{"formula": "ordered BeGeP0.5Sb0.5As", "sg": "No. 1", "xc": "DFT (PBEsol)", "enthalpy of formation [eV/atom]": -0.1}
{"formula": "Ba2Zn2Al", "sg": "No. 12", "xc": "MACE-MPA-0 (machine-learned potential)", "enthalpy of formation [eV/atom]": -0.2}
{"formula": "Mg2GaAl3O8", "sg": "R3m", "xc": "LAK", "remark": "doubtful: it includes the strain energy of another functional's geometry", "enthalpy of formation [eV/atom]": -3.1}
{"formula": "Pb8Sn2Se6Te3S", "sg": "Pm", "xc": "SOGGA", "enthalpy of formation [eV/atom]": -0.4}
{"formula": "SrCuMnGe2", "sg": "No. 119", "xc": "PET-OMat-S (machine-learned potential)", "enthalpy of formation [eV/atom]": -0.3}
{"formula": "Al2Si2O7", "sg": "No. 14", "xc": "DFT (r2SCAN)", "enthalpy of formation [eV/atom]": -3.1, "expt.": "Al2Si2O7 (metakaolinite): formation enthalpy = -3341 kJ/mol (298 K)"}
{"formula": "ordered Hf0.5Zr1.5S3", "sg": "No. 12", "xc": "SevenNet-l3i5 (machine-learned potential)", "enthalpy of formation [eV/atom]": -1.6}
{"formula": "In3Ga3AsP5", "sg": "No. 6", "xc": "DFT (PBEsol)", "enthalpy of formation [eV/atom]": -0.2}
{"formula": "Na3Ag2AuC6", "sg": "No. 12", "xc": "PET-OMat-S (machine-learned potential)", "enthalpy of formation [eV/atom]": 0.3}
{"formula": "Hf2PdSi2", "sg": "No. 71", "xc": "hybrid DFT (HSE06)", "remark": "doubtful: it includes the strain energy of another functional's geometry", "enthalpy of formation [eV/atom]": -1.0}
{"formula": "Fe5B2", "sg": "No. 65", "xc": "SOGGA", "remark": "doubtful: it includes the strain energy of another functional's geometry", "enthalpy of formation [eV/atom]": -0.2}
{"formula": "Pt3TiNi2Al9", "sg": "R3", "xc": "LAK", "remark": "doubtful: it includes the strain energy of another functional's geometry", "enthalpy of formation [eV/atom]": -0.6}
{"formula": "V2CrPd", "sg": "Ama2", "xc": "SevenNet-l3i5 (machine-learned potential)", "enthalpy of formation [eV/atom]": -0.1}
{"formula": "Ga2AlB2P5", "sg": "No. 8", "xc": "PET-OMAD-S+D3(BJ) (machine-learned potential)", "enthalpy of formation [eV/atom]": -0.3}
{"formula": "Al2B5N5As2", "sg": "No. 160", "xc": "r2SCAN+rVV10", "enthalpy of formation [eV/atom]": -0.5}
{"formula": "ordered YbSb2O4Br0.5Cl0.5", "sg": "No. 139", "xc": "SevenNet-0 (machine-learned potential)", "enthalpy of formation [eV/atom]": -1.8}
{"formula": "ordered CdS0.75Te0.125Se0.125", "sg": "No. 6", "xc": "DFT (r2SCAN)", "enthalpy of formation [eV/atom]": -0.7}
{"formula": "MoReS3Se", "sg": "P2/m", "case": "sheet, 1 layer", "xc": "HSE06+D3(BJ)", "remark": "doubtful: it includes the strain energy of another functional's geometry", "enthalpy of formation [eV/atom]": -0.5}
{"formula": "Sc3TeSe", "sg": "No. 11", "xc": "DFT-LDA", "remark": "doubtful: it includes the strain energy of another functional's geometry", "enthalpy of formation [eV/atom]": -1.2}
{"formula": "Ta3W2Ru", "sg": "No. 123", "xc": "hybrid DFT (HSE06)", "remark": "doubtful: it includes the strain energy of another functional's geometry", "enthalpy of formation [eV/atom]": -0.3}
{"formula": "Nb3VMo2Al2", "sg": "No. 5", "xc": "DFT (PBEsol)", "enthalpy of formation [eV/atom]": -0.2}
{"formula": "MgAuCu2", "sg": "No. 139", "xc": "hybrid DFT (HSE06)", "enthalpy of formation [eV/atom]": -0.2}
{"formula": "Ba2Hf3O8", "sg": "No. 12", "xc": "r2SCAN+rVV10", "remark": "doubtful: it includes the strain energy of another functional's geometry", "enthalpy of formation [eV/atom]": -3.7}
{"formula": "CaSn2Te3", "sg": "No. 71", "xc": "MS1", "remark": "doubtful: it includes the strain energy of another functional's geometry", "enthalpy of formation [eV/atom]": -0.7}
{"formula": "TiNiSb", "sg": "F-43m", "xc": "MACE-MPA-0 (machine-learned potential)", "enthalpy of formation [eV/atom]": -0.6}
{"formula": "ordered MgSe0.5Te0.5", "sg": "No. 166", "xc": "DFT (r2SCAN)", "enthalpy of formation [eV/atom]": -1.2}
{"formula": "CsCuSe", "sg": "Cmcm", "xc": "DFT-LDA", "remark": "doubtful: it includes the strain energy of another functional's geometry", "enthalpy of formation [eV/atom]": -0.7}
{"formula": "RuPtO4", "sg": "No. 14", "xc": "MACE-MPA-0 (machine-learned potential)", "enthalpy of formation [eV/atom]": -0.9}
{"formula": "Sc4PtCu2Ga", "sg": "No. 166", "xc": "PET-OMAD-S (machine-learned potential)", "enthalpy of formation [eV/atom]": -0.7}
{"formula": "BeZnTeS", "sg": "No. 8", "xc": "DFT (r2SCAN)", "enthalpy of formation [eV/atom]": -0.7}
{"formula": "RhSb3S8", "sg": "No. 166", "xc": "SevenNet-0 (machine-learned potential)", "remark": "doubtful: it includes the strain energy of another functional's geometry", "enthalpy of formation [eV/atom]": -0.2}
{"formula": "Hf5Pd3", "sg": "No. 123", "xc": "r2SCAN+SOC", "remark": "doubtful: it includes the strain energy of another functional's geometry", "enthalpy of formation [eV/atom]": -0.5}